Computed values

Compound	Space group	Theory	Remark	Energy of formation [eV/atom]
Mg5CdS3Se3	Pmm2	revTPSS	doubtful: it includes the strain energy of another functional's geometry	-1.29